| compound | space group | system | method | remark | OER driving force of photogenerated holes at pH 7 from HSE06 [eV] |
|---|---|---|---|---|---|
| LiCuAl2Se4 | I-4 | (101) surface, against: water | band alignment (HSE06, as a correction to r2SCAN+rVV10) | from the mean of two faces 0.5 eV apart; about 0.4 eV less on a face of like energy | 0.95 |